When the zinc-blende beryllium polonide(110) surface (8.2 Å thick) is calculated with r2SCAN, the ionization energy is 5.01 eV.
We ran r2SCAN on the (11-20) surface of BaSrNCl (space group R3m) (3.9 Å film) and found that its ionization energy is 2.48 eV.
We ran HSE06+D3 on a sheet of MoS₃TeW (space group Pm, no. 6) (1-layer slab) (remark: doubtful) and found that its ionization energy is 5.30 eV.
When the CdMgSe₃Zn(010) surface (space group Imm2, no. 44) (6.2 Å thick) is calculated with HSE06, the ionization energy is 6.22 eV.